DFT results

Bi₄Se₃O₄ (Amm2, No. 38), -3.6% biaxial strain in the (010) plane by DFT (r2SCAN) → lowest zone-centre optic mode frequency (negative when imaginary) 31.48 cm⁻¹
TiNi2Al3 (P-3m1) by DFT-LDA → enthalpy of formation -0.54 eV atom⁻¹
SrAg3Si2 (P6/mmm) by SevenNet-0 (machine-learned potential) → lowest zone-centre optic mode frequency (negative when imaginary) 42.82 cm⁻¹
ordered BaMgSe₀.₅S₁.₅ (Pmm2, No. 25), -1% uniaxial strain along [001] by hybrid DFT (HSE06) → calculated lowest direct bandgap 3.131 eV
Pt5AlGe (P4/mmm) by PET-OMat-S (machine-learned potential) → G_VRH 69.86 GPa, Hill Young's modulus EH 187.0 GPa, elastic stiffness coefficient c11 254.8 GPa, elastic stiffness coefficient c12 168.3 GPa, elastic stiffness coefficient c13 159.9 GPa, elastic stiffness coefficient c33 250.7 GPa
La₂GaSi₂Ge (P6̄m2, No. 187) by DFT (r2SCAN) → enthalpy of formation -0.73 eV atom⁻¹
MoPt₂Al (P4/mmm, No. 123) by EAM (force field) → incompressibility 185 GPa
NaAgF2 (P21/m), +2% uniaxial strain along [100] by G0W0+BSE → binding energy of the first direct exciton 1.341 eV, energy of the lowest optically active exciton 3.163 eV, BSE refractive index at 589 nm 1.656
Rb₂ZnCl₄ (I4/mmm, No. 139) by hybrid DFT (HSE06) → lowest zone-centre optic mode frequency (negative when imaginary) 41.95 cm⁻¹
In₄NSbPAs (Cm, No. 8) by hybrid DFT (HSE06) → calculated band gap 0.00 eV
Ta₂HfW₃ (Cmmm, No. 65), on the lattice of Ta2NbW3 by hybrid DFT (HSE06) → calculated band gap 0.00 eV
FeCd₂Ag (P4/mmm, No. 123), +3% biaxial strain in the (001) plane by DFT-LDA → magnetic moment 0.61 μ_B/atom
Ca₅VO₆ (C2/m, No. 12) by MACE-MPA-0 (machine-learned potential) (remark: not the ground state) → lowest zone-centre optic mode frequency (negative when imaginary) 177.8 cm⁻¹
ZrAlN2 (I41/amd) by DFT (r2SCAN) → crystallographic density Dx 5.785 g/cm³, mean NN distance 2.025 Å, cell length a 4.433 Å, unit cell dimension c 8.541 Å, ⟨dNN⟩ (Zr site, 6-fold coordination) 2.253 Å
ordered Hf₀.₅Ti₀.₅Rh₃ (P4/mmm, No. 123) by r2SCAN+SOC → density of states N(E) averaged over approximately EF ± 0.2 eV 0.858 states/eV per atom
MgCu₄Tl (F4̄3m, No. 216) by rVV10 → V/N 15.5 A^3/atom
MgIr3 (Imm2), at 3 GPa by DFT (PBEsol) → calculated band gap 0.00 eV
RbLi2AsBr6 (R-3) by r2SCAN+SOC → calculated lowest direct bandgap 3.418 eV
InPO₄ (I4̄, No. 82) by DFT (r2SCAN) → elastic stiffness coefficient c33 24.03 GPa, elastic stiffness coefficient c44 6.32 GPa, Poisson's ratio from the Hill-averaged bulk and shear moduli 0.310, longitudinal sound velocity vl (polycrystalline) 2.855 km s⁻¹, transverse elastic wave velocity in the polycrystal 1.499 km s⁻¹, Debye temperature (elastic) 192.9 K
ordered Sn₀.₆Si₀.₃Ge₀.₁ (R3m, No. 160) by PET-OMAD-S (machine-learned potential) (remark: without LO-TO splitting) → highest Γ-point phonon frequency 351 cm⁻¹
Sc₅Nb₂O₁₂ (C2/m, No. 12) by DFT (PBEsol) → incompressibility 168 GPa
Zr4Fe4AlGa (C2/m) by rev-vdW-DF2 (remark: doubtful: it includes the strain energy of another functional's geometry) → enthalpy of formation -0.39 eV atom⁻¹
HfWSSe3 (P3m1) by rev-vdW-DF2 → V/N 22.0 A^3/atom
La2TeS (R3m), on the lattice of Y2TeS by DFT (PBEsol) → resistivity–mean free path product in the basal plane 46.22 10⁻¹⁶ Ω m², out-of-plane (c-axis) ρλ product 93.00 10⁻¹⁶ Ω m²
VAu₅ (P2/m, No. 10), +1.5% biaxial strain in the (001) plane by SevenNet-l3i5 (machine-learned potential) → largest normal-mode wavenumber at the simulation cell's Brillouin-zone center 169.4 cm⁻¹, strain-induced change in total energy 1.774 meV/atom, mean in-plane stress σ∥ (positive = tensile) 1.021 GPa
ZrGeO₄ (Cmmm, No. 65), +1.5% biaxial strain in the (001) plane by MACE-MPA-0 (machine-learned potential) → strain-induced change in total energy 4.828 meV/atom, mean in-plane stress σ∥ (positive = tensile) 4.392 GPa
K₂OsO₂BrCl₃ (Fmm2, No. 42) by DFT (PBEsol) → largest normal-mode wavenumber at the simulation cell's Brillouin-zone center 915.9 cm⁻¹
Ag2MgZnAs2 (P-4m2) by PET-OMat-S (machine-learned potential) (remark: without LO-TO splitting) → highest Γ-point phonon frequency 218 cm⁻¹
IrCuGaAl (Cmme, No. 67) by DFT (PBEsol) (remark: without LO-TO splitting) → highest Γ-point phonon frequency 318 cm⁻¹
YTi₂Rh₃ (P4/mmm, No. 123) by PET-OMAD-S (machine-learned potential) (remark: without LO-TO splitting) → highest Γ-point phonon frequency 268 cm⁻¹
ordered NaAl₀.₅Ga₀.₅Se₂ (I4̄2m, No. 121) by DFT (r2SCAN) → crystallographic density Dx 4.114 g/cm³, mean NN distance 2.607 Å, cell length a 7.628 Å, unit cell dimension c 6.362 Å, Al–neighbour distance averaged over the 4 closest atoms 2.413 Å, Ga–neighbour distance averaged over the 4 closest atoms 2.430 Å
Na₃TeO₃F₃ (R3, No. 146), at 3 GPa by hybrid DFT (HSE06) → lowest zone-centre optic mode frequency (negative when imaginary) 134.6 cm⁻¹